First-principles data

| Compound | Space group | Case | Functional | Remark | Result |
|---|---|---|---|---|---|
| amorphous indium gallium zinc oxide with an atomic ratio of In:Ga:Zn = 4:2:3 | - | O atom (bonded to 3 In and 1 Zn; 2.90 Å from the defect) at interstitial H (charge -1; as H on metal; nearest metals Zn at 1.7 Å, Zn at 1.8 Å, In at 2.4 Å, In at 3.2 Å and Ga at 3.2 Å) | HSE06 on r2SCAN geometries | such values missed their lab check; a learned potential made the glass; usually not the lowest form at this charge; includes a lasting rearrangement of the glass | ¹⁷O quadrupole coupling constant (C_Q) -1.43 MHz |
| zirconium(III) iodide | P6$_{3}$/mcm, hexagonal | - | rev-vdW-DF2 | has imaginary modes | relative energy of a competing Pmmn phase (this structure = 0) 0.003 eV/atom |
| elemental silicon | Fd$\bar{3}$m, cubic | ordered alloy with Ge substituting for 1 of 32 Si atoms, electrically neutral I$\bar{4}$3m cell of Si$_{31}$Ge, tensile test along [111], fully relaxed apart from the imposed strain | RPBE | - | true stress in tension at 15% strain 17.7 GPa; true stress in tension at 17.5% strain 18.1 GPa; true stress in tension at 20% strain 18.0 GPa; true stress in tension at 22.5% strain 16.9 GPa |
| isolated neutral B–Cd atom pair | - | zero of energy at infinitely separated atoms, lowest electronic state obtained | scalar-relativistic MP2 | not checked against measurements | potential energy of interaction with the atoms 0.4 Å apart 947.3 eV; potential energy of interaction with the atoms 0.45 Å apart 696.1 eV; potential energy of interaction with the atoms 0.5 Å apart 526.1 eV; potential energy of interaction with the atoms 0.6 Å apart 307.9 eV; potential energy of interaction with the atoms 0.7 Å apart 178.6 eV; potential energy of interaction with the atoms 0.8 Å apart 106.0 eV |
| Si₂Ge≡Ge• centre near the SiO$_{2}$/relaxed Si$_{0.5}$Ge$_{0.5}$(001) interface | - | 0.9 Å into the Si0.5Ge0.5 from interface 1, total charge 0, reaction: Ge• + HF → Ge-F + H | r²SCAN | one path at one site in one model; the released atom ends up bonded, not free; not checked against measurements | E$_{TS}$ − E$_{IS}$ 1.21 eV |
| a-InGaZnO$_{4}$ cooled at a rate of 270 × 10¹² K/s | - | O atom (bonded to 1 In, 2 Ga and 1 Zn; 2.62 Å from the defect) at an O vacancy holding one H (charge +1; as H on metal; the missing O was bonded to 2 In and 1 Ga; nearest metals Ga at 1.9 Å, In at 2.3 Å, In at 2.6 Å, Zn at 2.8 Å and In at 3.1 Å) | LAK on r2SCAN geometries | such values missed their lab check; a learned potential made the glass | ¹⁷O quadrupole coupling constant (C_Q) 2.90 MHz |
| Sr-doped rutile TiO$_{2}$ with 1 Sr replacing Ti and 2 interstitial H per 8 formula units | - | T = 0 K, single domain, strain fixed at the zero-stress geometry, most favorable configuration found, SG Cm, ideal rutile cell axes, a ≤ b | LDA | the same calculation in r2SCAN+rVV10 missed its lab check; the rutile cell is partly reconstructed; functionals disagree on how polar it is; one mode may be slightly unstable; undoped rutile TiO2 comes out much too soft | effective dielectric constant along the b axis over a ±1 MV/cm field range 55.1; polarization change ΔP along b under a field of 1 MV/cm applied in the stiffer sense 4.73 μC cm⁻²; b-axis energy storage density (ESD) at 1 MV/cm in the stiffer sense 2.34 J/cm³; induced polarization along b at 1 MV/cm for the field polarity with the larger response 4.84 μC cm⁻²; energy storage density at 1 MV/cm along b, in the softer direction 2.42 J/cm³ |
| β-Si3N4(0001) with 6.0 NH2 and 6.0 NH per nm² | - | reaction Ru(chd)(CO)3 → Ru(chd)(CO)2* + CO (neutral ligand's displacement; chd = 1,3-cyclohexadiene), 1.50 nm² cell | r2SCAN+rVV10 | - | bond distance of the new Ru-N bond in the product state 2.26 Å |
| isolated neutral Ru–Xe atom pair | - | zero of energy at infinitely separated atoms, lowest electronic state obtained | scalar-relativistic CCSD(T) | not checked against measurements | potential energy of interaction with the atoms 1.5 Å apart 33.92 eV; potential energy of interaction with the atoms 1.6 Å apart 22.48 eV; potential energy of interaction with the atoms 1.8 Å apart 9.658 eV; potential energy of interaction with the atoms 2 Å apart 3.963 eV; potential energy of interaction with the atoms 2.2 Å apart 1.635 eV; potential energy of interaction with the atoms 2.4 Å apart 0.863 eV |
| α-Al$_{2}$O$_{3}$(0001) after fluorination, with 15.3 F atoms/nm² in bridge sites | - | surface Al atom (bonded to 2 F and 3 O, and to O of the adsorbate; 0.8 Å below the adsorbate-free surface's top heavy atom; one of 2 alike) beside reacted atomic O (turned into FO (with F from the slab, on Al)), 0.73 nm⁻² coverage | r2SCAN on r2SCAN+rVV10 geometries | other products may be lower | Al Bader charge (ground state) 2.52 e; Bader charge on core-ionised Al, counting the hole's positive charge 3.03 e; difference between the highest and lowest initial-state Al 2p3/2 shifts of like atoms 0.27 eV |
| aqueous complexation reaction [Al(H$_{2}$O)$_{6}$]³⁺ + H$_{2}$P$_{2}$O$_{7}$²⁻ = [Al(H$_{2}$P$_{2}$O$_{7}$)(H$_{2}$O)$_{5}$]⁺ + H$_{2}$O | - | ligand, in any protonation state: pyrophosphate | PBE0-D3(BJ)/SMD//B3LYP-D4 with no outer waters | the same calculation in ωB97M-V/SMD missed its lab check; the method's mean absolute error on like measurements is 8.8 log units | log10 K$_{assoc}$ at T = 25 °C 19.1 |
| atomic boron adsorbed on the Al–Sc-terminated (111) surface of Al$_{3}$Sc | - | 1.1 B/nm², most stable site | r2SCAN+rVV10 on rescaled rev-vdW-DF2 geometries | the same calculation in rev-vdW-DF2 missed its lab check on pure metals | B chemisorption energy (gas ref. BH$_{3}$ − 3/2 H$_{2}$, exothermic negative) -0.44 eV |
| HfZrO4 | P21 | Bi on Zr's site, an ordered alloy | DD-RSH-CAM | spin-orbit coupling matters here, and is left out; this method missed its lab check | ε(+1/−1) − E$_{v}$ 2.65 eV; E$_{c}$ − ε(+1/−1) 4.09 eV |
| the reaction Rh(cod)* + O* → Rh(cyclo[CCH2CH2CHCHCH2CH2CH])* + OH* on Rh(211) | - | cod: 1,5-cyclooctadiene | r2SCAN+rVV10//rev-vdW-DF2 | this method puts whole depositions too far uphill; the slab's lower magnetic state isn't used | ΔE$_{r}$ (each adsorbed species calculated separately) -0.42 eV |
| the 180° domain wall on (21-30) in wurtzite Al0.750Y0.250N | - | an IDB* with a kink every 2½ cells, whose step moves those kinks, one random arrangement of 216 sites | r2SCAN+rVV10 | - | ⟨d(Al)⟩ in the domain interior 1.923 Å; ⟨d(Y)⟩ in the domain interior 2.225 Å; mean bond distance around Al atoms at the domain wall 1.921 Å; mean bond distance around Y atoms at the domain wall 2.245 Å |
| MoSi2 | I4/mmm | In on Mo's site | r²SCAN | not checked against measurements; may not be converged with the cell's size | formation energy above that of the most favorable In site, at the Mo-rich extreme where the formation energy of a native defect falls to zero 6.98 eV; formation energy above that of the most favorable In site, at the Si-rich extreme where the formation energy of a native defect falls to zero 0.00 eV; E$_{f}$ − E$_{f}$,min for In sites at mid-range chemical potentials 2.56 eV |
| c-diindium trioxide | - | substitutional nickel on the indium site, In site with O coordination number 6 and average bond distance 2.18 Å, supercell moment 1 μB for charge 0, 2 μB for charge -1 | HISS | such barriers missed their lab check, and real ones can be far lower | classical e⁻ capture barrier (CCD curve crossing, q$_{initial}$ = 0) 0.07 eV; Marcus-theory energy barrier to electron capture, initial charge 0 0.13 eV |
| Cl substituting for Al at the Σ3 (111)[1$\bar{1}$0] symmetric tilt grain boundary in RhAl with the CsCl structure | - | one solute per 0.61 nm² of boundary area | RPBE | not checked against measurements | min E$_{seg}$ vs. substitutional solute in bulk RhAl (E$_{seg}$ < 0: segregation favored) -1.32 eV |
| N_Se point defect in suspended monolayer 2H-WSe$_{2}$ | - | - | HSE06 | such sites, shapes and spins missed their lab check | N_↑ − N_↓ (q = +1) 0.0 μ_B; N–W bond length to the nearest neighbor (q = +1) 1.97 Å; net Bader charge of N in the +1 charge state -1.28 e; N_↑ − N_↓ (q = 0) 1 μ_B; N–W bond length to the nearest neighbor (q = 0) 2.00 Å; net Bader charge of N in the 0 charge state -1.28 e |
| gaseous TaOBr | - | name: bromooxotantalum | PBE0-D3(BJ)//ωB97X-D3(BJ) | not checked against measurements; a ground state's spin is unsure | ionization energy without geometry relaxation 8.12 eV; adiabatic IP 7.85 eV; E(neutral) − E(anion) with both at the neutral equilibrium geometry 1.67 eV; EA (adiabatic) 1.75 eV |
| amorphous HfO2 with 6.7 OH per nm² | - | reaction HfCp2Me2 → Hf(C5H5)2Me* + Me* (HfCp2Me2 = bis(cyclopentadienyl)dimethylhafnium), 1.19 nm² cell | r2SCAN+rVV10 | one patch of a glass that a learned potential made | product-state length of the newly formed Hf–O bond 2.09 Å; product-state length of the newly formed C–Hf bond 2.32 Å |
| C on Si's site near the interface of nitrided SiO2 on 4H-SiC(11-20) | - | 0.9 Å into the 4H-SiC from interface 2, at a site bonded to 1 C + 2 N + 1 O | TASK | one site in one model; shallow levels aren't counted | stable charge state across the 4H-SiC band gap 0.00 e |
| boron monoarsenide | F$\bar{4}$3m, cubic | (111) coherent twin boundary, rotation-type twin, normal tensile strain ε$_{⊥}$ = 3%, enthalpy at the fixed stress of that strain, twin-to-twin separation 34 Å | HSE06 on r2SCAN geometries | not checked against measurements | calculated band gap of the perfect crystal 1.767 eV |
| conversion of adsorbed SiH$_{4}$ and adsorbed bromine into adsorbed SiH$_{3}$ and adsorbed HBr on Mo(110) | - | - | RPBE//rev-vdW-DF2 | not checked against measurements | ΔE$_{r}$ (each adsorbed species calculated separately) 2.12 eV |
| bare Cu(110) slab | - | tetrakis(dimethylamido)hafnium adsorbed on a full inhibitor layer of butanethiol (bound by BuSH → C4H9S* + ½ H2; 5.6 per nm²), A = 1.08 nm² per cell | transition-state theory on optB88-vdW//r2SCAN+rVV10 | not checked against measurements; with estimated vibrations | log10 of the molecular desorption rate constant in s⁻¹ at 150 °C 11.1; log10 of the molecular desorption rate constant in s⁻¹ at 250 °C 12.6 |
| the gas-phase ion-pair formation e⁻ + InHI2 → InI2⁺ + H⁻ + e⁻ | - | - | ωB97M-V//ωB97X-D3(BJ) | not checked against measurements | thermochemical threshold at 0 K 9.35 eV |
| O$_{2}$ on unpassivated, bare Ti(0001) | - | coverage 0.84 per nm², reacted: split into 2 × O (on Ti), 1 O-O bond opened | r2SCAN+rVV10 | the slab's magnetism is unchecked; the slab's magnetism is probably much exaggerated | nonlocal dispersion contribution to the adsorption energy -0.16 eV |
| dinickel silicide | Pnma, orthorhombic | vacancy on the nickel sublattice | RPBE | the same calculation in r2SCAN missed its lab check on diffusion in compounds | effective E$_{f}$ of the defect in stoichiometric material at 300 °C 0.80 eV |
| vacancy of Mo in free-standing monolayer MoSSe (Janus 2H) | - | - | HSE06 | a charge is only barely stable | maximum stable charge state 1 e; lowest accessible stable charge state q -2 e |
| bare Ru(0001) slab | - | reaction Ru(tmm)(CO)3 → Ru(tmm)(CO)2* + CO* (Ru(tmm)(CO)3 = tricarbonyl(trimethylenemethane)ruthenium) at a full inhibitor layer of trimethoxy(propyl)silane (bound by Si(nPr)(OMe)3 → SiC6H15O3* + ½ H2; 1.9 per nm²), A = 1.57 nm² per cell | rev-vdW-DF2//r2SCAN+rVV10 | not checked against measurements; the inhibitors move aside, over an unknown barrier; the top may be a constrained point on the way into the layer | transition-state level, with the zero of energy at the separated reactants 0.80 eV; shift of the transition-state energy by the inhibitor, inhibited less uninhibited surface, each at its best site 4.14 eV |
| OH-terminated amorphous SiO$_{2}$ (4.1 OH nm⁻²) | - | reaction Ru(acac)2(CO)2 → Ru(acac)2(CO)* + CO (Ru(acac)2(CO)2 = bis(acetylacetonato)dicarbonylruthenium) at a full inhibitor layer of (dimethylamino)trimethylsilane (bound by SiMe3(NMe2) + H* → SiC3H9* + C2H7N; 2.8 per nm²), 1.45 nm² surface unit cell, gas-phase pressure of 10 Pa | transition-state theory on r2SCAN+rVV10 | not checked against measurements; a higher saddle may lie on the way; from a constrained structure, not a true saddle; one patch of a glass that a learned potential made; the separated products may be too high; the slab has a lower form; with estimated vibrations | log10 of the net turnover frequency in s⁻¹ at 150 °C, neglecting competing reactions -32.5; log10 of the net turnover frequency in s⁻¹ at 250 °C, neglecting competing reactions -27.0; log10 of the net turnover frequency in s⁻¹ at 350 °C, neglecting competing reactions -23.3 |
| aqueous-phase conversion of [InF$_{2}$(H$_{2}$O)$_{4}$]⁺ to [InF$_{2}$(OH)(H$_{2}$O)$_{3}$] with release of H⁺ | - | - | ωB97M-V/SMD//B3LYP-D4 with 12 explicit outer waters plus a DLPNO-CCSD(T) correction found without them | the same calculation in ωB97M-V/SMD missed its lab check; the method's mean absolute error on like measurements is 1.9 log units | −log₁₀ K$_{a}$ (T = 25 °C) 7.5 |